First-principles data

ordered Ga0.75Al0.25P0.75As0.25 (space group Pmm2, #25), neutral Ga antisite on the As site (Ga_{As}) (next to 4 Al), 32-atom host supercell / SOGGA (remark: doubtful: the moment doesn't fit the electron count, so bands are partly filled on this k-mesh) / calculated electronic gap between occupied and empty levels 0.000 eV
H8CdCuO4Cl4 (space group P-1, #2), neutral H vacancy (V_{H}) (site 3 of 4), 36-atom host supercell / HSE06 / calculated electronic gap between occupied and empty levels 1.789 eV / M_tot per cell 1 μ_B / largest single-site spin moment (m_max) 0.731 μ_B
In6AlP5Sb2 (space group P1), neutral In vacancy (site 1 of 6), 28-atom cell / HSE06 / calculated electronic gap between occupied and empty levels 0.000 eV
In3Ga3As4Sb2 (space group Pm), neutral In-on-Ga antisite (site 2 of 3), 24-atom cell / rev-vdW-DF2 / calculated electronic gap between occupied and empty levels 0.000 eV
InAl5As4Sb2 (space group P3m1), Hg substituting for Al (site 4 of 5), 1 in 20 / revM11 / calculated electronic gap between occupied and empty levels 0.000 eV
InGa3Te2Se2 (space group R3m), Cd substituting for Ga (next to 1 Ga and 3 Se), 1 in 12 / rVV10 / calculated electronic gap between occupied and empty levels 0.000 eV
potassium trichlorocadmate (space group Imma, #74), substitutional S impurity at the Cl site (S_{Cl}) (4-fold site), substitution level 1/18 / LDA / calculated electronic gap between occupied and empty levels 0.161 eV
SnFeAg2Se4 (space group Pmn21, #31), substitutional Sb impurity at the Sn site (Sb_{Sn}), substitution level 1/4 / r2SCAN+rVV10 (remark: doubtful: the moment doesn't fit the electron count, so bands are partly filled on this k-mesh) / calculated electronic gap between occupied and empty levels 0.000 eV